Simulation summary

TiN/o-Hf0.5Zr0.5O2/TiN stack in short circuit ((001)-oriented Pca2_1 film, Ti-terminated (111) electrodes), 8 cation planes thick, ordered alloy, rock-salt TiN strained to fit the film, abrupt single-domain model, polarization counted from cubic fluorite, with Hf in place of all the outermost cations at its top interface, at the bottom electrode by PBEsol with a finer k-mesh on r2SCAN+rVV10 geometries (remark: the same calculation in r2SCAN+rVV10 missed its lab check; includes any change in the interface's bonding) → change in the electron barrier on polarization switching (pointing away from the electrode minus toward it) 0.42 eV
short-circuited Rh(111)/Hf0.5Zr0.5O2(111)/Rh(111) capacitor with the film in the ferroelectric Pca2_1 phase, 6 cation planes thick, ordered alloy, fcc Rh strained to fit the film, abrupt single-domain model, polarization counted from cubic fluorite, with 1/2 O removed for each outermost cation at its top interface, at the top electrode by LDA on r2SCAN+rVV10 geometries (remark: the same calculation in r2SCAN+rVV10 missed its lab check; includes any change in the interface's bonding) → change in the electron barrier on polarization switching (pointing away from the electrode minus toward it) -0.08 eV
short-circuited Ru(0001)/ZrO2(111)/Ru(0001) capacitor with a polar Pca2_1 film, 6 cation planes thick, hcp Ru strained to fit the film, abrupt single-domain model, polarization counted from cubic fluorite, with 1/2 F added for each outermost cation at its top interface, at the top electrode by LDA on r2SCAN+rVV10 geometries (remark: the same calculation in r2SCAN+rVV10 missed its lab check; rough, as the potential in the film isn't linear; includes any change in the interface's bonding) → change in the electron barrier on polarization switching (pointing away from the electrode minus toward it) -0.21 eV
short-circuited Mo(110)/Hf0.5Zr0.5O2(001)/Mo(110) capacitor with a polar Pca2_1 film, 8 cation planes thick, ordered alloy, bcc Mo strained to fit the film, abrupt single-domain model, polarization counted from cubic fluorite, with Nb in place of the metal of the electrode's first plane at its top interface, at the bottom electrode by RPBE on r2SCAN+rVV10 geometries (remark: the same calculation in r2SCAN+rVV10 missed its lab check; includes any change in the interface's bonding) → change in the electron barrier on polarization switching (pointing away from the electrode minus toward it) -0.07 eV
short-circuited W(110)/Hf0.5Zr0.5O2(001)/W(110) capacitor with a polar Pca2_1 film, 8 cation planes thick, ordered alloy, bcc W strained to fit the film, abrupt single-domain model, polarization counted from cubic fluorite, with Ru in place of the metal of the electrode's first plane at its top interface, at the bottom electrode by PBEsol on r2SCAN+rVV10 geometries (remark: the same calculation in r2SCAN+rVV10 missed its lab check; an electrode reconstructed; includes any change in the interface's bonding) → change in the electron barrier on polarization switching (pointing away from the electrode minus toward it) -0.40 eV
short-circuited Pt/PbZr0.5Ti0.5O3/Pt heterostructure (tetragonal P4mm film, all layers (001)-oriented), 16 cation planes thick, ending in (Zr,Ti)O2 below and PbO above, ordered alloy, fcc Pt strained to fit the film, abrupt single-domain model, at the top electrode by r2SCAN+rVV10 (remark: this method missed its lab check; includes any change in the interface's bonding) → change in the electron barrier on polarization switching (pointing away from the electrode minus toward it) 0.78 eV, effective screening length 0.044 Å
a shorted capacitor of wurtzite Zn0.67Mg0.33O (0001) between W(110) electrodes, 8 cation planes thick, ordered alloy with zigzag chains of the rarer cation, bcc W strained to fit the film, single domain by PBEsol on r2SCAN+rVV10 geometries (remark: the same calculation in r2SCAN+rVV10 missed its lab check; the electrode is strained by up to 5.7%; an interface reacted; carriers spilled into the film in r2SCAN+rVV10, so barriers and fields reflect a pinned band edge, not the interface; includes any change in the interface's bonding) → change in the electron barrier on polarization switching (pointing away from the electrode minus toward it) -0.60 eV
short-circuited Mo(110)/ZrO2(001)/Mo(110) capacitor with a polar Pca2_1 film, 8 cation planes thick, bcc Mo strained to fit the film, abrupt single-domain model, polarization counted from cubic fluorite, with 1/2 O removed and 1/2 N added for each outermost cation at its top interface, at the bottom electrode by RPBE on r2SCAN+rVV10 geometries (remark: the same calculation in r2SCAN+rVV10 missed its lab check; includes any change in the interface's bonding) → change in the electron barrier on polarization switching (pointing away from the electrode minus toward it) -0.03 eV
short-circuited MIM structure (insulator: wurtzite Al0.86B0.14N(0001), electrodes: MoSi2(110)), 8 cation planes thick, ordered alloy with zigzag chains of the rarer cation, tetragonal MoSi2 strained to fit the film, abrupt single-domain model by r2SCAN+rVV10 (remark: this method missed its lab check; an electrode reconstructed; includes any change in the interface's bonding) → change in the electron barrier on polarization switching (pointing away from the electrode minus toward it) 0.38 eV, effective screening length 0.012 Å
short-circuited TiN(111)/Al0.67Sc0.33N(0001)/TiN(111) capacitor with a wurtzite film and Ti-terminated electrodes, 8 cation planes thick, ordered alloy with zigzag chains of the rarer cation, rock-salt TiN strained to fit the film, single domain, with Si in place of all the outermost cations at its top interface, at the bottom electrode by LDA on r2SCAN+rVV10 geometries (remark: the same calculation in r2SCAN+rVV10 missed its lab check; the electrode is strained by up to 5.6%; an interface reacted; carriers spilled into the film in r2SCAN+rVV10, so barriers and fields reflect a pinned band edge, not the interface; includes any change in the interface's bonding) → change in the electron barrier on polarization switching (pointing away from the electrode minus toward it) -1.11 eV
a shorted capacitor of wurtzite Al0.67Sc0.33N (0001) on Pt(111) and under Zr-ended ZrN(111), 8 cation planes thick, ordered alloy with zigzag chains of the rarer cation, fcc Pt and rock-salt ZrN strained to fit the film, abrupt single-domain model, at the bottom electrode by LDA on r2SCAN+rVV10 geometries (remark: the same calculation in r2SCAN+rVV10 missed its lab check; a band edge may be pinned at the Fermi level; includes any change in the interface's bonding) → change in the electron barrier on polarization switching (pointing away from the electrode minus toward it) -0.53 eV
short-circuited MIM structure (insulator: wurtzite ZnO(0001), electrodes: IrAl(110)), idealized single-domain stack with sharp interfaces, film of 8 cation planes, its in-plane lattice imposed on IrAl (CsCl prototype) by PBEsol with a finer k-mesh on r2SCAN+rVV10 geometries (remark: the same calculation in r2SCAN+rVV10 missed its lab check; the electrode is strained by up to 6.5%; an electrode reconstructed; a band edge is near the Fermi level in r2SCAN+rVV10, so carriers may spill into the film; includes any change in the interface's bonding) → change in the electron barrier on polarization switching (pointing away from the electrode minus toward it) -0.29 eV
short-circuited W(110)/HfO2(001)/W(110) capacitor with a polar Pca2_1 film, 8 cation planes thick, bcc W strained to fit the film, abrupt single-domain model, polarization counted from cubic fluorite, with 1/2 N added for each outermost cation at its top interface, at the bottom electrode by TASK on r2SCAN+rVV10 geometries (remark: the same calculation in r2SCAN+rVV10 missed its lab check; includes any change in the interface's bonding) → change in the electron barrier on polarization switching (pointing away from the electrode minus toward it) -0.60 eV
HfN/o-HfO2/HfN stack in short circuit ((001)-oriented Pca2_1 film, N-terminated (111) electrodes), 8 cation monolayers, rocksalt HfN epitaxially strained to the ferroelectric, atomically sharp interfaces, monodomain, P referenced to the Fm-3m fluorite phase by r2SCAN+rVV10 (remark: this method missed its lab check; the electrode is strained by up to 5.8%; an electrode reconstructed; includes any change in the interface's bonding) → change in the electron barrier on polarization switching (pointing away from the electrode minus toward it) -0.29 eV, effective screening length -0.021 Å
short-circuited Ag(111)/HfO2(001)/Ag(111) capacitor with a polar Pca2_1 film, single-domain film of 8 cation layers, sharp interfaces, fcc Ag electrodes strained to the film lattice, P relative to cubic fluorite by PBEsol on r2SCAN+rVV10 geometries (remark: the same calculation in r2SCAN+rVV10 missed its lab check; includes any change in the interface's bonding) → change in the electron barrier on polarization switching (pointing away from the electrode minus toward it) 0.06 eV
TiN/o-HfO2/TiN stack in short circuit ((001)-oriented Pca2_1 film, Ti-terminated (111) electrodes), 8 cation planes thick, rock-salt TiN strained to fit the film, abrupt single-domain model, polarization counted from cubic fluorite, with 1 O removed for each outermost cation at its top interface, at the bottom electrode by PBEsol on r2SCAN+rVV10 geometries (remark: the same calculation in r2SCAN+rVV10 missed its lab check; electrons in the film probably pin an interface's barrier; includes any change in the interface's bonding) → change in the electron barrier on polarization switching (pointing away from the electrode minus toward it) -0.27 eV
short-circuited NiAl(001)/Zn0.67Mg0.33O(0001)/NiAl(001) capacitor with a wurtzite film and Al-terminated electrodes, 8 cation planes thick, ordered alloy with zigzag chains of the rarer cation, CsCl-type NiAl strained to fit the film, single domain by RPBE on r2SCAN+rVV10 geometries (remark: the same calculation in r2SCAN+rVV10 missed its lab check; an interface reacted; sensitive to the k-mesh; carriers spilled into the film in r2SCAN+rVV10, so barriers and fields reflect a pinned band edge, not the interface; includes any change in the interface's bonding) → change in the electron barrier on polarization switching (pointing away from the electrode minus toward it) -0.35 eV
a shorted capacitor of polar (Pca21) Hf0.5Zr0.5O2 (001) between Si-ended CoSi2(001) electrodes, 8 cation planes thick, ordered alloy, fluorite-type CoSi2 strained to fit the film, abrupt single-domain model, polarization counted from cubic fluorite, with 1/2 F added for each outermost cation at its top interface, at the bottom electrode by TASK on r2SCAN+rVV10 geometries (remark: the same calculation in r2SCAN+rVV10 missed its lab check; the electrode is strained by up to 5.1%; an electrode reconstructed; includes any change in the interface's bonding) → change in the electron barrier on polarization switching (pointing away from the electrode minus toward it) -0.06 eV
short-circuited Hf(0001)/Hf0.5Zr0.5O2(001)/Hf(0001) capacitor with a polar Pca2_1 film, cation-ordered monodomain film of 8 cation layers, hcp Hf electrodes strained to the film lattice, sharp interfaces, P relative to cubic fluorite by PBEsol with a finer k-mesh on r2SCAN+rVV10 geometries (remark: the same calculation in r2SCAN+rVV10 missed its lab check; the electrode is strained by up to 5.1%; includes any change in the interface's bonding) → change in the electron barrier on polarization switching (pointing away from the electrode minus toward it) -0.56 eV
short-circuited Pt(111)/Hf0.5Zr0.5O2(111)/Pt(111) capacitor with the film in the ferroelectric Pca2_1 phase, 6 cation planes thick, ordered alloy, fcc Pt strained to fit the film, abrupt single-domain model, polarization counted from cubic fluorite, with 1/2 O removed for each outermost cation at its top interface, at the top electrode by TASK on r2SCAN+rVV10 geometries (remark: the same calculation in r2SCAN+rVV10 missed its lab check; an electrode reconstructed; includes any change in the interface's bonding) → change in the electron barrier on polarization switching (pointing away from the electrode minus toward it) -0.05 eV
NbN/o-Hf0.5Zr0.5O2/NbN stack in short circuit ((001)-oriented Pca2_1 film, Nb-terminated (111) electrodes), thickness: 8 cation planes, alloy: ordered, electrodes: NbN (B1) strained to the film, model: abrupt single-domain, P reference: cubic fluorite by LDA on r2SCAN+rVV10 geometries (remark: the same calculation in r2SCAN+rVV10 missed its lab check; an electrode reconstructed; a band edge may be pinned at the Fermi level; electrons in the film probably pin an interface's barrier; includes any change in the interface's bonding) → change in the electron barrier on polarization switching (pointing away from the electrode minus toward it) 0.41 eV
a shorted capacitor of wurtzite Al0.67Sc0.33N (0001) between Pt(111) electrodes, 8 cation planes thick, ordered alloy with zigzag chains of the rarer cation, fcc Pt strained to fit the film, abrupt single-domain model, with W in place of the metal of the electrode's first plane at its top interface, at the top electrode by r2SCAN+rVV10 (remark: this method missed its lab check; an electrode reconstructed; includes any change in the interface's bonding) → change in the electron barrier on polarization switching (pointing away from the electrode minus toward it) -0.86 eV, effective screening length -0.034 Å
MFM capacitor of P4mm-phase PbZr0.5Ti0.5O3 (001) with its O-terminated IrO2(101) top and bottom electrodes shorted, 11 cation planes thick, ending in (Zr,Ti)O2, ordered alloy, rutile IrO2 strained to fit the film, abrupt single-domain model by TASK on r2SCAN+rVV10 geometries (remark: the same calculation in r2SCAN+rVV10 missed its lab check; the electrode is strained by up to 5.9%; an electrode reconstructed; includes any change in the interface's bonding) → change in the electron barrier on polarization switching (pointing away from the electrode minus toward it) 1.31 eV
a shorted capacitor of wurtzite Zn0.67Mg0.33O (0001) between Zr-ended ZrN(111) electrodes, 8 cation planes thick, ordered alloy with zigzag chains of the rarer cation, rock-salt ZrN strained to fit the film, single domain by r2SCAN+rVV10 (remark: this method missed its lab check; an interface reacted; carriers spilled into the film in r2SCAN+rVV10, so barriers and fields reflect a pinned band edge, not the interface; includes any change in the interface's bonding) → change in the electron barrier on polarization switching (pointing away from the electrode minus toward it) 0.83 eV, effective screening length 0.047 Å